Computed values

Within r2SCAN meta-GGA, vacancy-mediated migration of K in N1 V2 [P$\bar{3}$1m] (on the V sublattice, in a pair with one V vacancy) is found to have a Bader charge of K (at the transition state) of 0.51 e, a magnetic moment of K (at the transition state) of 0.01 μB, a relaxation volume (at the transition state) of 9.2 Å³, a shortest K-N distance (at the transition state) of 2.33 Å and a shortest K-V distance (at the transition state) of 2.55 Å.